crystal & case & theory & Si-O bond length of the newly formed bond in the product [Å] \\
\hline
hydroxylated (101) surface of α-cristobalite SiO$_2$, 4.9 OH nm⁻², all single silanols & reaction O-H* + SiMe3(NEt2) → O-SiMe3* + HNEt2 (first ligand exchange), lateral cell area of 1.63 nm² & r2SCAN+rVV10 & 1.67 \\